Calculations on the removal of SiH₃ from gaseous AlH(SiH₃) to leave AlH with ωB97M-V//ωB97X-D3(BJ) (remark: not checked against measurements) yield a BDE(0 K) of 1.39 eV.

Calculations on the gas-phase ion-pair formation e⁻ + SiH2(OtBu) → SiH2⁻ + OtBu⁺ (rearranged) + e⁻ with CCSD(T)//ωB97X-D3(BJ) (remark: not checked against measurements) yield a thermodynamic threshold (T = 0 K) of 8.65 eV.